First-principles data

Formula, Space group, Case, Theory, Volume [Å³/atom]
tetragonal Pb₃Si (lead silicide), P4̄m2, -, LDA, 34.7
Pt6PbSb, P4/mmm, -1.5% uniaxial strain along [110], RPBE, 17.7
NbWTi2O8, Pm, +3.6% biaxial strain in the (100) plane, GGA-PBEsol, 11.1
LiAgGeS3, P21, +1% biaxial strain in the (001) plane, revPBE+D3(BJ), 20.4